{"compound": "monoclinic lanthanum orthotantalate", "space_group": "P21/c", "method": "rMS-RPBEl", "remark": "doubtful: it includes the strain energy of another functional's geometry", "formation energy per atom [eV per atom]": -3.07}
{"compound": "ZrTiS2Se2", "system": "ultrathin sheet", "method": "HSE03", "remark": "doubtful: it includes the strain energy of another functional's geometry", "E_mix (reference: TiSSe and ZrSSe sheets of the same type) [meV atom⁻¹]": 22.99}